reactant complex of the gas-phase protolysis Ti(CH3CH(CH3)O)4 + HCl → Ti(CH3CH(CH3)O)3Cl + CH3CH(CH3)OH, multiplicity = 1 | ωB97X-D3(BJ) | r(H–O) for the bond made in the reaction: 1.63 angstrom | Mayer bond order (MBO) of the H–O bond created during the reaction: 0.08
gaseous Al(iBu)3, name: triisobutylaluminium (TIBA) | G0W0@ωB97X-D3(BJ)//ωB97X-D3(BJ) | binding energy of occupied level 1, counted from the highest, with levels of like energy grouped: 9.1 eV
wurtzite aluminum nitride (P6_3mc, No. 186), molybdenum atom occupying an aluminum lattice site, charge 0, spin 1/2, about Cs symmetry, nucleus: Mo with 5 N at 1.98 to 2.63 Å, part of the defect and with the most spin | PBEsol on HSE06 geometries (remark: transition-metal guests' couplings missed their lab check; the ground state is unsure; the orbital term is left out, and may be large) | A_iso(⁹⁵Mo): 51.1 MHz | molybdenum-95 axial hyperfine coupling b (A∥ = a + 2b): 26.5 MHz
reaction Mo(PF3)* → Mo* + PF3* on Si-terminated hexagonal MoSi2(10-11) | harmonic transition-state theory on rev-vdW-DF2 (remark: this method missed its lab check on barriers; only an estimate, as no saddle converged) | log10 kf(200 °C) in s⁻¹: 1.4 | log10 kf(300 °C) in s⁻¹: 3.5 | log10 kf(400 °C) in s⁻¹: 5.0 | log10(k_rev/s⁻¹) at 300 °C, per site at unit coverages: 5.6
gaseous TiCl(OMe), name: chloro(methoxo)titanium | binary-encounter-Bethe (BEB) theory on G0W0 levels//ωB97X-D3(BJ) (remark: not checked against measurements) | total electron impact ionisation cross-section at 50 eV: 11.8 Å² | total electron impact ionisation cross-section at 70 eV: 12.5 Å² | total electron impact ionisation cross-section at 100 eV: 12.2 Å² | total electron impact ionisation cross-section at 200 eV: 9.85 Å² | total electron impact ionisation cross-section at 500 eV: 5.86 Å² | total electron impact ionisation cross-section at 1000 eV: 3.57 Å²
Ti (titanium) (P6_3/mmc, No. 194), cleavage along the (11-20) plane, split where the atomic layer spacing is 1.47 Å | r²SCAN (remark: in r2SCAN the structure is unstable, or nearly so, even before it's strained; r2SCAN probably overstates the clean faces' magnetism) | energy per unit area to pull the two half-crystals rigidly apart by 1.9 Å: 2.970 J/m^2 | energy per unit area to pull the two half-crystals rigidly apart by 2.6 Å: 3.598 J/m^2 | energy per unit area to pull the two half-crystals rigidly apart by 3.6 Å: 4.003 J/m^2 | unrelaxed cleavage energy at full separation: 4.194 J/m^2
ZnO (P63mc) with Ti on 6.25% of the Zn sites (2.6×10²¹ cm⁻³), periodic array of neutral dopants, at the undoped r2SCAN lattice, site symmetry m, no spin-orbit coupling | HSE06 on r2SCAN geometries (remark: not checked against measurements; another form is close in energy, and other methods may prefer it; one dopant per cell can't show mixed charge states) | number of conduction electrons per impurity atom: 1
ruthenium at the coincidence-lattice interface of iridium (111) with the nitrogen-terminated (111) face of TiN, lowest-energy interstitial site, 1 solute per 1.02 nm², 16:13 surface-cell coincidence, twist 13.9°, TiN strain 0.8% and 0.8% | r²SCAN (remark: not checked against measurements; an idealized interface, with no sites tried inside the TiN) | segregation energy ΔE_seg from a bulk Ir substitutional site (negative if bound): -0.08 eV
gas-phase ligand-exchange reaction SiH2I2 + Al(CH3)2Cl → SiHClI2 + AlH(CH3)2 | PBE0-D3(BJ)//ωB97X-D3(BJ) (remark: not checked against measurements) | enthalpy of reaction at 298 K: 83.9 kJ mol⁻¹
reaction Al(CH3CH(CH2)CH3)2(iPr-amd)* → Al(CH3CH(CH2)CH3)(iPr-amd)* + CH3CH(CH2)CH3* on Al-terminated Ni2Al3(10-11), iPr-amd: N,N'-diisopropylacetamidinate | r2SCAN+rVV10//rev-vdW-DF2 (remark: the same calculation in rev-vdW-DF2 missed its lab check) | Ea from the adsorbed reactant: 0.69 eV | transition-state energy relative to the gas-phase reactant: -1.06 eV
pristine In0.5Ga0.5As(110), recoil ejection of Ga from the surface, one run with a 11.49 eV kick on the Ga atom 0.84 Å under the highest atom, 3-fold Ga-As bonded to the surface, 50° from the outward normal at a random open azimuth, 1.46 nm² surface cell at 0 K | r2SCAN molecular dynamics | height of the Ga atom above its initial position at 117.13 fs: 3.54 angstrom | height of the Ga atom above its initial position at 137.31 fs: 4.00 angstrom | height of the Ga atom above its initial position at 164.89 fs: 4.53 angstrom | height of the Ga atom above its initial position at 193.82 fs: 5.00 angstrom
an N dangling bond (backed by two Si) with S in place of the N near the interface of SiO2 on Si3N4, 4.4 Å into the amorphous Si3N4 from interface 1 | HSE (remark: one site in one model; the glass itself may hold the carrier; this method missed its lab check) | defect level (+2/0) above EV of a-Si3N4: 0.23 eV
polar Pca2₁ ZrO2 containing La on 6.25% of cation sites together with compensating O-site vacancies on 1.56% of O sites, -2% biaxially strained (111) film, disorder represented by a single Zr30La2O63 SQS, concerted polarization flip via Pbcm as the oxygens pass between cations from one side of their plane to the other | r2SCAN+rVV10 (remark: not checked against measurements) | activation barrier for ferroelectric switching: 112.1 meV per formula unit | total energy change on polarization reversal with the dopant configuration frozen: 10.2 meV per formula unit | spontaneous polarisation along c, taken as half the switched charge: 63.9 μC cm⁻² | out-of-plane Ps: 38.2 μC cm⁻²
m-hafnia, osmium atom occupying a hafnium lattice site, charge +3, spin 1/2, about C1 symmetry, nucleus: O with 1 Os at 1.95 Å and 3 Hf at 2.23 to 2.37 Å, 1.95 Å from the atom with the most spin | HSE | ¹⁷O A_iso: -3.58 MHz | anisotropic ¹⁷O hyperfine coupling constant b (A∥ = a + 2b): -9.93 MHz | ¹⁷O quadrupole coupling constant: -6.52 MHz | quadrupole asymmetry parameter: 0.49 | net spin within the atom's Voronoi cell: 0.046 electrons | PAW-sphere s spin population of the atom: 0.001 electrons
the aqueous reaction H6F2O4Si4 (SMILES F[Si]1(F)O[SiH2]O[SiH2]O[SiH2]O1) + H3PO4 → SiF2(OP(O)(OH)2)(OSiH2OSiH2OSiH2OH), undissociated molecules at 1 mol/L in pure water, no explicit solvent | PBE0-D3(BJ)/SMD//B3LYP-D4 (remark: checked against only a few measurements) | free energy of reaction ΔGr (T = 25 °C): 32.3 kJ mol⁻¹
4H-silicon carbide, silver atom occupying a silicon lattice site, 4H phase, net charge -2, total spin 1/2, h site of the Si sublattice, approximate point group C1 | PBEsol on HSE06 geometries | sum of Ag atomic spin populations: 0.19 electrons | sum of C atomic spin populations: 0.71 electrons | sum of Si atomic spin populations: 0.10 electrons
Zn on Hf's site near the interface of amorphous HfO2 on amorphous InGa3Zn2O8, 5.6 Å into the amorphous HfO2 from interface 2, at a site bonded to 7 O | HISS (remark: one site in one model; a metastable level in HSE06; includes a wider rearrangement of the stack; not converged with the cell's size; the same calculation in HSE06 missed its lab check) | defect level (-1/-2) above EV of a-InGa3Zn2O8: 1.56 eV
WO2Cl2* on Si-terminated tetragonal WSi2(112) with I* preadsorbed at 5.6 nm⁻², surface cell area 1.24 nm² | rev-vdW-DF2 (remark: the surface itself rearranges; the layer rearranges into a lower form than its reference; an adsorbed state may be short-lived; may include a further rebuilding of the surface) | Bader charge on the adsorbate (net): -2.73 e | adsorbate-induced work function change: -0.01 eV | wavenumber of the stiffest harmonic adsorbate mode: 648 cm⁻¹
Mo2C (dimolybdenum carbide) (Pbcn, No. 60), ζ-Fe2N type, a < c < b, (010)[001] shear, other stresses relaxed | r²SCAN (remark: past the first instability in r2SCAN) | change in volume when sheared to 21% strain: 1.5 % | change in volume when sheared to 21.9% strain: 1.6 %
silicon-rich amorphous SiN:H containing 13 at.% hydrogen (modeled as Si52N56H16), one Ar atom, at one cell's bottleneck, in a ring of 6 Si and 4 N atoms, centred 1.83 Å from the nearest atom of the undisturbed glass, closest contact Ar to N 2.42 Å | rev-vdW-DF2 on r2SCAN+rVV10 geometries (remark: not checked against measurements; the glass is a bond-switching model) | activation energy for permeation, from the gas phase to the top of the easiest path through the glass: 4.74 eV | activation energy for diffusion, from the most stable site to the top of the easiest path through the glass: 4.80 eV
Zn/Ti co-substituted Al0.75Sc0.25N in the layered hexagonal phase, kept flat, with cation-site fractions of 8.33% and 8.33%, respectively, cell and ions relaxed to zero stress, single Al28Sc12Ti4Zn4N48 SQS cell | r2SCAN+rVV10 | average effective coordination number of Zn: 4.6 | mean bond distance of Zn to its bonded neighbours: 2.096 angstrom | average effective coordination number of N: 4.5 | mean bond distance of N to its bonded neighbours: 2.006 angstrom
interstitial Sn atom in hydrogenated amorphous silicon containing 10 at.% hydrogen, total charge 0, sample mean over the set of cells | r²SCAN (remark: not checked against measurements; a learned potential made the glass; a saddle is unconfirmed; a lower path may be missing; the glass settles at the lowest site, which raises the barrier) | diffusion barrier for 10 Å of travel starting at the global-minimum site: 2.77 eV
diamond cubic Si (Fd-3m), Au on Si's site next to In on Si's site, charge -1, spin 1/2, about Cs symmetry | DD-PBE0 on HSE06 geometries | sum of Au atomic spin populations: 0.16 electrons | sum of In atomic spin populations: 0.01 electrons | sum of Si atomic spin populations: 0.83 electrons
amorphous InZnO_x (In/Zn = 2/1), O atom (bonded to 4 In at 2.08 to 2.31 Å), defect-free, melt-quenched sample 4 | r²SCAN (remark: such values missed their lab check; a learned potential made the glass) | ¹⁷O quadrupolar coupling constant C_Q: -2.56 MHz | η (EFG): 0.43
[Ru(OH)4(H2O)2](aq) + H3PO4(aq) = [Ru(H2PO4)(OH)3(H2O)2](aq) + H2O, ligand, in any protonation state: phosphate | ωB97M-V/C-PCM//B3LYP-D4 with no outer waters (remark: not checked against measurements, and ωB97M-V/SMD's mean absolute error on binding constants is 9.3 log units) | log_10 K (25 °C): 10.1
silicon dangling bond with two N neighbors and one O neighbor, near the interface between Si(001) and Si2N2O, 3.4 Å into the amorphous Si2N2O from interface 2, total charge 0, reaction: Si• + HF → Si-F + H | HSE (remark: one path at one site in one model; the released atom ends up bonded, not free; an end point may not be fully relaxed; more than one step, with one saddle converged; not checked against measurements) | Ea,rev: 2.25 eV
MoO2(CH3)I(ads) → MoO2I(ads) + CH3(ads) on Mo(111) | harmonic transition-state theory on optB88-vdW//rev-vdW-DF2 (remark: the same calculation in rev-vdW-DF2 missed its lab check on barriers; a pose with a barely broken bond is lower) | log10(k_rev/s⁻¹) at 300 °C, per site at unit coverages: 9.7
aqueous-phase ligand exchange equilibrium [Rh(NH3)3(H2O)3]³⁺ + NH3 ⇄ [Rh(NH3)4(H2O)2]³⁺ + H2O | PBE0-D3(BJ)/SMD//B3LYP-D4 with no outer waters (remark: the same calculation in ωB97M-V/SMD missed its lab check; the method's mean absolute error on like measurements is 10.0 log units) | log10 of the stability constant at 25 °C: 12.1
clean Pd(111) surface, C atom (in C2H5; bonded to 2 H and C, and to Pd of the surface; one of 2 alike) of reacted AlEt3 (split into C2H5Al (on Pd) and 2 × C2H5 (on Pd)), areal coverage of 0.95 per square nanometer | PBEsol ΔSCF on r2SCAN+rVV10 geometries (remark: its lab check passed, but had no case like this; other products may be lower) | C 1s binding energy (referenced to the Fermi level, calibrated to one measured line): 283.29 eV
polar orthorhombic (Pca21) Hf0.5Zr0.5O2 with Mg on 3.12% of the cation sites, compensating vacancies on 1.56% of the O sites and uncompensated vacancies on 1.56% of the O sites, stress-free, one quasi-random Zr16Hf15MgO62 cell | r²SCAN (remark: not checked against measurements) | Hill average of the bulk modulus, KH: 198 GPa | arithmetic mean of the Voigt and Reuss shear moduli: 101 GPa
the reaction CH2CCHNCH* → CH2CCHN* + CH* on Al/Cu-terminated θ-CuAl2(101) | r2SCAN+rVV10//rev-vdW-DF2 (remark: not checked against measurements; the surface itself rearranges) | reaction energy relative to isolated adsorbed species, without coadsorbate interactions: -0.26 eV
additional gold atom in the amorphous Al2O3 matrix, net charge +2, Fermi energy at midgap, cell average over ground-state sites | PBEsol on r2SCAN geometries (remark: not checked against measurements; a learned potential made the glass) | solution energy referenced to bulk Au: 4.30 eV | solution energy relative to a free Au atom: 0.57 eV